DFT results

clean Si(001)-2×1, strained by −1.5% in its plane, neutral Ga atom on Si's site, 2.29 nm² cell by r2SCAN+rVV10 (remark: this method missed its lab check; includes a rearrangement of the surface; may include the trapping of the dopant's carrier) → segregation energy from the ninth to the fourth atomic layer (between the dimer rows), negative if favourable -0.19 eV, segregation energy from the ninth to the fourth atomic layer (under a dimer row), negative if favourable -0.23 eV